Computed values

We ran LAK on L1₂-ordered Pt3Ag and found that its calculated VBM–CBM gap is 0.00 eV.

When AlBNAs (space group R3m) is calculated with PET-OMat-S (machine-learned potential), the stiffness matrix element C44 is 67.75 GPa, the ν (Hill average) is 0.223, the polycrystalline longitudinal sound velocity is 8.090 km s⁻¹, the aggregate shear-wave velocity VS is 4.830 km s⁻¹ and the elastic-constant Debye temperature TD is 682.5 K.